Calculated properties

HSE06 hybrid DFT run on Sb₂TeSe₂ in C2/m finished: theoretical band gap = 0.69 eV
Boltzmann equation in r2SCAN, with Se's mass set to 32.1 run on CuBSeS in Cc, temperature: 300, mass of: Se, mass: 32.1 finished: mean lattice thermal conductivity at 300 K by the Boltzmann equation in r2SCAN, with one element's mass changed = 9.13 W/(m K), lattice thermal conductivity in its best direction at 300 K by the Boltzmann equation in r2SCAN, with one element's mass changed = 10.05 W/(m K), lattice thermal conductivity in its worst direction at 300 K by the Boltzmann equation in r2SCAN, with one element's mass changed = 8.56 W/(m K), ratio of the best direction's lattice thermal conductivity to the worst's at 300 K by the Boltzmann equation in r2SCAN, with one element's mass changed = 1.17, mean lattice thermal conductivity with one isotope of each element at 300 K by the Boltzmann equation in r2SCAN, with one element's mass changed = 9.28 W/(m K), mean width of the phonons, as a share of their frequency, at 300 K by the Boltzmann equation in r2SCAN, with one element's mass changed = 1.84 %